{"compound": "V_N near the Si2N2O/Si(001) interface", "system": "3.2 Å into the amorphous Si2N2O from interface 2, site bonded to 3 Si, EF at the VBM of Si, vs. N2 molecules", "method": "HISS", "remark": "one site in one model; not checked against measurements", "defect formation energy in charge state +1 [eV]": 2.91, "defect formation energy in charge state 0 [eV]": 4.45, "defect formation energy in charge state -1 [eV]": 5.56}
{"compound": "uncovered (111) face of iridium", "system": "C atom (bonded to H and 2 C, and to Ir of the surface; one of 5 alike) of intact adsorbed aniline, θ = 0.98 nm⁻²", "method": "PBEsol ΔSCF on r2SCAN+rVV10 geometries", "remark": "not checked against measurements", "C 1s XPS chemical shift, vacuum-referenced by adding the adsorbate-free surface's work function, with respect to C bound to H and 2 C in gas-phase aniline (1.39 and 1.39 Å from its heavy neighbours) [eV]": 0.01}
{"compound": "TiO2(001) (anatase, hydroxylated, terminal OH at 4.7 nm⁻²)", "system": "surface Ti atom (bonded to 6 O; 1.5 Å below the adsorbate-free surface's top heavy atom) beside the adsorbed product of the step O-TiCl3* + H2O → O-TiCl2(OH)* + HCl (earlier: TiCl4 binds at O-H and loses Cl as HCl), θ = 0.78 nm⁻²", "method": "r2SCAN on r2SCAN+rVV10 geometries", "remark": "the real surface's full reconstruction is left out; the product may have lower forms", "Bader atomic charge q(Ti) in the electronic ground state [e]": 2.33, "Bader charge on core-ionised Ti, counting the hole's positive charge [e]": 2.12}
{"compound": "rutile (100) TiO2/GeO2 SL", "system": "repeated bilayer of 3 and 1 cation planes, free of stress, P2/m structure, ideal rutile basis, constant-strain monodomain values at 0 K", "method": "r2SCAN+rVV10 with PBEsol's Born charges and ε∞", "remark": "this method missed its lab check; undoped rutile TiO2 comes out much too soft", "isotropic average of the static dielectric tensor": 105, "static permittivity ε⊥ perpendicular to the layers": 50.4, "static relative permittivity along the a axis": 50.4, "static dielectric constant along b": 62.3, "c-axis static dielectric constant": 202}
{"compound": "InGaZnO4", "space_group": "P2/m", "system": "missing In atom, cations ordered, In site, first shell of 6 O with mean distance 2.19 Å, m_tot = 1 μB at q = 0 and 2 μB at q = -1, metastable (not lowest-energy) state at q = 0", "method": "HSE06", "remark": "may be a broken-symmetry spin state; one charge is never the lowest (negative U)", "acceptor ionization energy (0/-) [eV]": 0.61, "(0/-) acceptor level below the conduction band [eV]": 2.41}
{"compound": "Cu2O(100) with 5.6 bridging OH per 100 Å² (model for the native oxide on copper)", "system": "reaction [C6H6N]* + MoCl5 → Cl* + [C6H6N]MoCl4 at a full inhibitor layer of aniline (bound by aniline + OH* → C6H6N* + H2O; 4.2 per nm²), at a gas pressure of 10 Pa, in a 1.43 nm² simulation cell", "method": "transition-state theory on rev-vdW-DF2//r2SCAN+rVV10", "remark": "not checked against measurements; a surface atom is drawn up, over an unknown barrier; from a constrained structure, not a true saddle; its electronic state is in doubt; with estimated vibrations", "log10 of the reaction probability at 400 °C": -16.0}
{"compound": "ZrHCl⁺ formation from gas-phase ZrHCl2 (e⁻ + ZrHCl2 → ZrHCl⁺ + Cl + 2e⁻)", "method": "PBE0-D3(BJ)//ωB97X-D3(BJ)", "remark": "not checked against measurements", "thermochemical threshold Eth(0 K) [eV]": 12.34}
{"compound": "Ge", "space_group": "Fd-3m", "system": "substitutional Co on the Ge site at the 90° Shockley partial dislocation, Burgers vector 1/6⟨112⟩, line along ⟨110⟩, glide plane (111), core structure: glide set, with the double-period reconstruction, one defect per 16.1 Å of line", "method": "r2SCAN", "remark": "this method missed its lab check in Si", "segregation energy to the dislocation with EF at VBM + 0.02 eV, sign chosen so that positive means attraction [eV]": 0.55, "segregation energy to the dislocation with EF at VBM + 0.24 eV, sign chosen so that positive means attraction [eV]": 0.64}
{"compound": "ZnO (wurtzite), Mg content 16.7% of cation sites", "system": "cell and ions relaxed to zero stress, single Zn40Mg8O48 SQS cell", "method": "r2SCAN", "remark": "not checked against measurements", "a-axis lattice constant [Å]": 3.241, "c lattice parameter [Å]": 5.194}
{"compound": "uncovered (110) face of molybdenum", "system": "C atom (bonded to 2 H and 2 C; one of 2 alike) of intact adsorbed (benzene)(1,3-cyclohexadiene)ruthenium, θ = 0.89 nm⁻²", "method": "r2SCAN on r2SCAN+rVV10 geometries", "remark": "partly dissociated, with a bond stretched by over 18%", "Bader atomic charge q(C) in the electronic ground state [e]": 0.07}
{"compound": "short-circuited metal-insulator-metal stack (metal: W(111), insulator: wurtzite AlN(0001))", "system": "8 cation layers thick, bcc W strained to match the film, abrupt interfaces, single domain", "method": "HSE06 band edges on the r2SCAN+rVV10 line-up", "remark": "this method missed its lab check", "electron SBH at the interface on the tail side of the polarization vector [eV]": 2.87, "Schottky barrier for electrons ΦBn (P toward the contact) [eV]": 2.63, "hole barrier Φh at the interface with negative bound polarization charge [eV]": 2.79, "hole injection barrier at the electrode to which the polarization points [eV]": 3.03}
{"compound": "amorphous In-Ga-Zn oxide (In:Ga:Zn = 5:1:3)", "system": "O atom (bonded to 3 In; 3.38 Å from the defect) at an O vacancy (charge 0; the missing O was bonded to 2 In, 1 Ga and 1 Zn; nearest metals In at 1.6 Å, In at 2.0 Å, Zn at 2.5 Å, Ga at 2.8 Å and Zn at 3.6 Å)", "method": "r2SCAN", "remark": "such values missed their lab check; a learned potential made the glass", "¹⁷O NMR quadrupolar coupling parameter C_Q [MHz]": 5.94, "quadrupolar asymmetry parameter ηQ": 0.49}
{"compound": "near-interface Si dangling-bond defect backed by one N and two C at nitrided SiO2 on 4H-SiC(11-20)", "system": "0.6 Å into the 4H-SiC from interface 1, total charge 0, reaction: Si• + HF → Si-F + H", "method": "LC-ωPBE + transition-state theory with a kT/h prefactor", "remark": "one path at one site in one model; not checked against measurements", "log10 of the forward rate constant (s⁻¹) from the ZPE-corrected barrier at 125 °C": 5.1, "log10 of the forward rate constant (s⁻¹) from the ZPE-corrected barrier at 400 °C": 8.5}
{"compound": "gaseous Pd(allyl)H⁺", "system": "doublet, rearranged, cation of: (allyl)hydridopalladium", "method": "ωB97X-D3(BJ)", "Hirshfeld atomic charge of Pd [e]": 0.78, "Hirshfeld ρs(Pd)": 0.85}
{"compound": "Rh", "space_group": "Fm-3m", "system": "pair of O atoms occupying interstitial sites, supercell of 108 sites, d(O–O) = 2.23 Å, 2 host neighbors in common, CN(O–Rh) = 4 each", "method": "PBEsol on rescaled r2SCAN geometries", "remark": "not checked against measurements; the interaction reaches far, so further shells and periodic images may matter", "binding energy (positive for attraction) [eV]": -0.210}
{"compound": "Si-centred dangling bond with O₂Si back-bonds near the interface of SiO2 grown on Si(110)", "system": "1.4 Å into the amorphous SiO2 from interface 1, total charge 0, reaction: Si-H → bare Si + H on a nearby anion", "method": "RPBE + transition-state theory with a kT/h prefactor", "remark": "one path at one site in one model; the same calculation in HSE06 missed its lab check", "log10 of the forward rate constant (s⁻¹) from the ZPE-corrected barrier at 125 °C": -25.7, "log10 of the forward rate constant (s⁻¹) from the ZPE-corrected barrier at 400 °C": -9.7, "log10 of the ZPE-corrected reverse rate constant in s⁻¹ at 125 °C": 4.2, "log10 of the ZPE-corrected reverse rate constant in s⁻¹ at 400 °C": 8.0}